Computed values

With optB86b-vdW, we obtain for Pd_Ta (site 1 of 3) in hexagonal TaSe₂ (No. 187) (1/16 substitution) (remark: doubtful: it includes the strain energy of another functional's geometry) a substitution energy of 1.7 eV. With DFT (PBEsol), we obtain for Sb substituting for P in RbPS3 (Immm) (1 in 8) a substitution energy of 1.4 eV. Calculations on Ge_Sn in alpha-SnO (1/16 substitution) with DFT-LDA (remark: doubtful: it includes the strain energy of another functional's geometry) yield a substitution energy of 0.6 eV. Calculations on P_Se in rhombohedral ordered Mg₀.₅Zn₀.₅Se₀.₅Te₀.₅ (No. 160) (1/16 substitution) with PET-OMat-S (machine-learned potential) yield a substitution energy of 1.6 eV.